amorphous hydrogenated silicon carbide (a-SiC:H) containing 42 at.% hydrogen (Si40C44H60 model), reaction Si-H + CH3OH → Si-OCH3 + H2 of one molecule with one Si-H bond, at one 1.49 Å bond picked as typical, with the attacked Si bonded to 1 H and 3 C, and the leaving H to 1 Si, at the transition state | r²SCAN+rVV10 (remark: the glass is a bond-switching model) | imaginary vibrational frequency with the remaining glass atoms frozen: 1082 cm^-1 | leaving-group distance d(Si–H_lg) at the attacked Si: 1.76 angstrom | distance of the molecule's oxygen atom from the attacked silicon atom: 1.88 angstrom | distance of the transferred hydrogen atom from the molecule's oxygen atom: 1.11 angstrom | H···H separation (leaving atom to transferred atom): 1.11 angstrom
SiO2 (amorphous, densified), reaction Si-O + HCl → Si-Cl + H-O of one molecule with one Si-O bond, at one typical 1.62 Å bond of the attacked SiO4 unit, leaving O shared by 2 Si with a bond angle of 139°, transition-state values | r²SCAN+rVV10 (remark: the glass is a bond-switching model; the attacked bond doesn't fully break) | imaginary vibrational frequency with the remaining glass atoms frozen: 515 cm^-1 | leaving-group distance d(Si–O_lg) at the attacked Si: 1.75 angstrom | distance of the molecule's chlorine atom from the attacked silicon atom: 2.53 angstrom | distance of the transferred hydrogen atom from the molecule's chlorine atom: 1.69 angstrom | leaving O–transferred H separation: 1.14 angstrom
a-GeSe, reaction Ge-Ge + HCl → Ge-Cl + H-Ge of one molecule with one Ge-Ge bond, at one 2.5 Å bond picked as typical, with the attacked Ge bonded to 3 Se and 1 Ge, and the leaving Ge to 4 Ge at angles of 82°, 107° and 112° to the bond, at the transition state | r²SCAN+rVV10 (remark: a learned potential made the glass; other bonds change too) | imaginary vibrational frequency with the remaining glass atoms frozen: 840 cm^-1 | separation between the attacked Ge and the departing Ge: 2.83 angstrom | distance of the molecule's chlorine atom from the attacked germanium atom: 2.97 angstrom | distance of the transferred hydrogen atom from the molecule's chlorine atom: 1.84 angstrom | leaving Ge–transferred H separation: 1.96 angstrom
non-crystalline SiOₓ of composition x = 1.5 (Si44O66 cell), reaction Si-Si + HCl → Si-Cl + H-Si of one molecule with one Si-Si bond, at one 2.3 Å bond picked for a low transition state, with the attacked Si bonded to 2 O and 2 Si, and the leaving Si to 3 O and 1 Si at angles of 107°, 108° and 116° to the bond, at the transition state | r²SCAN+rVV10 (remark: the glass is a bond-switching model; other bonds change too) | imaginary vibrational frequency with the remaining glass atoms frozen: 769 cm^-1 | separation between the attacked Si and the departing Si: 2.54 angstrom | distance of the molecule's chlorine atom from the attacked silicon atom: 2.85 angstrom | distance of the transferred hydrogen atom from the molecule's chlorine atom: 1.74 angstrom | leaving Si–transferred H separation: 1.77 angstrom
a-GeSe2, reaction Ge-Se + HBr → Ge-Br + H-Se of one molecule with one Ge-Se bond, at the saddle point, site: 2.44 Å Ge–Se bond selected for low product energy, Ge coordinated by 2 Se, leaving Se by 2 Ge, angle to the bond 94° | r²SCAN+rVV10 (remark: a learned potential made the glass; leaves out any barrier to the bond's final parting) | imaginary vibrational frequency with the remaining glass atoms frozen: 106 cm^-1 | leaving-group distance d(Ge–Se_lg) at the attacked Ge: 2.56 angstrom | distance of the molecule's bromine atom from the attacked germanium atom: 2.95 angstrom | distance of the transferred hydrogen atom from the molecule's bromine atom: 1.65 angstrom | leaving Se–transferred H separation: 1.76 angstrom
BPSG dielectric containing three boron and two phosphorus atoms per 14 silicon atoms (represented by Si28B6P4O75), reaction B-O + CH3OH → B-OCH3 + H-O of one molecule with one B-O bond, 1.37 Å B–O bond, the one site taken for a low TS, attacked B neighbours 3 O, leaving O neighbours 1 B and 1 Si, 125° to the bond, TS configuration | r²SCAN+rVV10 (remark: the glass is a bond-switching model) | imaginary vibrational frequency with the remaining glass atoms frozen: 1130 cm^-1 | leaving-group distance d(B–O_lg) at the attacked B: 1.61 angstrom | distance of the molecule's oxygen atom from the attacked boron atom: 1.51 angstrom | distance of the transferred hydrogen atom from the molecule's oxygen atom: 1.29 angstrom | leaving O–transferred H separation: 1.18 angstrom
a-ZnSnO3, reaction Zn-O + H2 → Zn-H + H-O of one molecule with one Zn-O bond, at the TS of a representative 2.06 Å Zn–O bond, attacked Zn with 5 O neighbours, leaving O with 2 Sn and 2 Zn at 104°, 109°, 110° to the bond | r²SCAN+rVV10 (remark: a learned potential made the glass; reducing the cations instead may be far more favourable; the attacked bond doesn't fully break; a higher saddle may lie on the way) | imaginary vibrational frequency with the remaining glass atoms frozen: 666 cm^-1 | leaving-group distance d(Zn–O_lg) at the attacked Zn: 2.30 angstrom | distance between the attacked Zn and the attacking H of the molecule: 2.12 angstrom | H(attacking)–H(transferred) distance: 1.03 angstrom | leaving O–transferred H separation: 1.18 angstrom
amorphous Zn2SiO4, reaction Si-O + NH3 → Si-NH2 + H-O of one molecule with one Si-O bond, at one 1.61 Å bond picked as typical, with the attacked Si bonded to 4 O, and the leaving O to 1 Si and 2 Zn at angles of 108° and 143° to the bond, at the transition state | r²SCAN+rVV10 (remark: a learned potential made the glass; other bonds change too; the attacked bond doesn't fully break) | imaginary vibrational frequency with the remaining glass atoms frozen: 106 cm^-1 | leaving-group distance d(Si–O_lg) at the attacked Si: 1.75 angstrom | distance of the molecule's nitrogen atom from the attacked silicon atom: 2.25 angstrom | distance of the transferred hydrogen atom from the molecule's nitrogen atom: 1.78 angstrom | leaving O–transferred H separation: 1.00 angstrom
amorphous SiBCN with 8% H (modelled as Si28B24N54C8H10), reaction Si-C + CH3OH → Si-OCH3 + H-C of one molecule with one Si-C bond, at one 1.9 Å bond picked as typical, with the attacked Si bonded to 2 N and 2 C, and the leaving C to 2 B and 2 Si at angles of 95°, 115° and 130° to the bond, at the transition state | r²SCAN+rVV10 (remark: the glass is a bond-switching model; other bonds change too; the attacked bond doesn't fully break) | imaginary vibrational frequency with the remaining glass atoms frozen: 1349 cm^-1 | leaving-group distance d(Si–C_lg) at the attacked Si: 1.97 angstrom | distance of the molecule's oxygen atom from the attacked silicon atom: 2.56 angstrom | distance of the transferred hydrogen atom from the molecule's oxygen atom: 1.36 angstrom | leaving C–transferred H separation: 1.46 angstrom
amorphous GeS2, reaction Ge-S + H2S → Ge-SH + H-S of one molecule with one Ge-S bond, at one 2.14 Å bond picked for a low transition state, with the attacked Ge bonded to 3 S, and the leaving S to 2 Ge at an angle of 100° to the bond, at the transition state | r²SCAN+rVV10 (remark: a learned potential made the glass; the attacked bond doesn't fully break) | imaginary vibrational frequency with the remaining glass atoms frozen: 962 cm^-1 | leaving-group distance d(Ge–S_lg) at the attacked Ge: 2.31 angstrom | distance of the molecule's sulfur atom from the attacked germanium atom: 2.31 angstrom | distance of the transferred hydrogen atom from the molecule's sulfur atom: 1.69 angstrom | leaving S–transferred H separation: 1.66 angstrom
amorphous AlN, reaction Al-N + H2S → Al-SH + H-N of one molecule with one Al-N bond, at one 1.81 Å bond picked for a low transition state and for a low product, with the attacked Al bonded to 4 N, and the leaving N to 4 Al at angles of 86°, 109° and 126° to the bond, at the transition state | r²SCAN+rVV10 (remark: a learned potential made the glass; other bonds change too; the attacked bond doesn't fully break) | imaginary vibrational frequency with the remaining glass atoms frozen: 712 cm^-1 | leaving-group distance d(Al–N_lg) at the attacked Al: 1.81 angstrom | distance of the molecule's sulfur atom from the attacked aluminum atom: 2.46 angstrom | distance of the transferred hydrogen atom from the molecule's sulfur atom: 1.48 angstrom | leaving N–transferred H separation: 1.65 angstrom